## clean m-HfO2(-111), surface O atom (bonded to 3 Hf, and to S of the adsorbate; 0.2 Å below the adsorbate-free surface's top heavy atom) beside reacted SF4 (split into F3S (on Hf and O) and F (on Hf)), adsorption density 0.76 nm⁻²
HSE06 ΔSCF on r²SCAN+rVV10 geometries results
remark: its lab check passed, but had no case like this; other products may be lower
O 1s binding energy (referenced to the vacuum level of the adsorbate-free surface, calibrated to one measured line): 538.71 eV
XPS chemical shift of O 1s from the substrate component: 3.23 eV

## AlN (aluminium nitride), germanium incorporated on the aluminum sublattice complexed with interstitial nitrogen (Ge_Al–N_i), charge +1, spin 1/2, about Cs symmetry, nucleus: N with 4 Al at 1.85 to 1.91 Å, 3.64 Å from the atom with the most spin, mean of 2 alike
DFT-HSE06 results
spin-up minus spin-down p occupation in the atom's PAW sphere: 0.018 electrons

## the reaction Al(C2H5)3* → Al(C2H5)2* + C2H5* on Al-terminated RuAl(100) precovered with 2.5 (EtCp) per nm², 1.61 nm² cell
harmonic transition-state theory on r²SCAN+rVV10//rev-vdW-DF2 results
remark: the same calculation in rev-vdW-DF2 missed its lab check on clean surfaces' barriers; the barrier may be far too high, as the path may not begin at the reactant's lowest pose; the layer rearranges into a higher form than its reference, and a lower one may exist; the search may have missed a lower arrangement of the layer; any barrier to entering the layer is left out; no saddle, and the path may rise further; may be too fast, as any rise to the separated fragments isn't counted
log10 of the reactive sticking coefficient at 300 °C, neglecting site blocking by the layer: -11.6

## transition state of the gas-phase abstraction Mo(PhMe)2 + CH3 → Mo(cyclo[C(CH2)CHCHCHCHCH])(PhMe) + CH4, doublet pathway
ωB97X-D3(BJ) results
d(C–H) of the breaking bond: 1.31 angstrom
order of the breaking carbon-hydrogen bond from Mayer analysis: 0.55
forming C–H bond length: 1.39 angstrom
C–H Mayer bond order (forming bond): 0.51

## polar orthorhombic (Pca21) ZrO2 with Na on 6.25% of the cation sites and compensating vacancies on 4.69% of the O sites, stress-free, one quasi-random Zr30Na2O61 cell
DFT (LDA) results
remark: not checked against measurements
a: 5.187 angstrom
cell length b: 5.024 angstrom
c-axis lattice parameter: 5.082 angstrom

## interstitial O near the interface of SiO2 on the polar faces of 4H-SiC, 2.2 Å into the 4H-SiC from interface 2, the C face, (000-1), of 4H-SiC against SiO2, bonded to 3 Si at charge +2, bonded to 1 C + 2 Si at charge -2
DFT-r2SCAN results
remark: one site in one model; includes a wider rearrangement of the stack; involves a charge that breaks a bond of the interface's own; the defect moves or rebonds away from this site; its depth differs with its charge; the same calculation in HSE06 missed its lab check
(+2/+1) charge transition level above the VBM of 4H-SiC: 0.44 eV
(+1/0) charge transition level above the VBM of 4H-SiC: 1.37 eV

## fluorinated α-Al2O3(0001), with 15.3 bridging F per nm², recoil ejection of AlF from the surface, kick along the outward normal to the group AlF as a whole with ligands that it shared with its neighbours, which has 3 Al-O, 2 Al-F and 1 F-Al bonds to the surface and whose Al lies 0.84 Å below the highest atom, 1.37 nm² cell at 0 K, one trajectory after a recoil of 7.416 eV, the departing fragment being the kicked atoms with any ligands that hung on them, less any that have broken away
r²SCAN molecular dynamics results
remark: may be off, as the trajectory didn't conserve energy well
drag-back force on the escaping fragment at 9.66 fs: 5.70 eV/Å
drag-back force on the escaping fragment at 23.48 fs: 2.99 eV/Å
drag-back force on the escaping fragment at 39.44 fs: 1.86 eV/Å
drag-back force on the escaping fragment at 59.3 fs: -0.43 eV/Å
drag-back force on the escaping fragment at 77.01 fs: 1.91 eV/Å
drag-back force on the escaping fragment at 106.74 fs: -1.19 eV/Å

## shorted metal-ferroelectric-metal structure of Pca2_1 ZrO2(001) with W(110) as top and bottom electrodes, 8 cation planes thick, bcc W strained to fit the film, abrupt single-domain model, polarization counted from cubic fluorite, with 1/2 H added for each outermost cation at its top interface, polarized away from the top interface, at the interface that the polarization points toward
r²SCAN+rVV10 results
remark: not checked against measurements
interface distance d from the film's terminal cations to the electrode's first atomic layer: 2.56 angstrom
intralayer buckling of the electrode's 1st layer: 0.34 angstrom
QTAIM charge per unit area on the closer half of the electrode: 0.02 e/nm²
mean QTAIM charge of the outermost O atoms in the film: -1.26 e
max. height of film O above the film's terminating cation layer: 0.93 angstrom